Task: estimate the r2SCAN result for an O atom (neighbours Ga at 1.94 Å (which has 5 O), Zn at 2.00 Å (4 O), Zn at 2.00 Å (4 O), Ga at 2.05 Å (4 O); 2.39 Å from the defect) at interstitial H (charge -1; as H on metal; nearest metals Ga at 1.7 Å, Zn at 1.9 Å, Ga at 2.4 Å, Ga at 2.6 Å and Ga at 3.2 Å) in melt-quenched amorphous InGaZnO4 (quench rate 3 K/ps) (remark: not checked against measurements; a learned potential made the glass; usually not the lowest form at this charge; without the cell's charged background, about 0.2 eV higher per unit of positive charge; with the core hole its sign may differ).
Answer: initial-state oxygen 1s core-electron binding energy minus its mean value in the film without defects -0.16 eV and initial-state O 1s core-level binding energy shift relative to the same atom in the defect-free structure -0.75 eV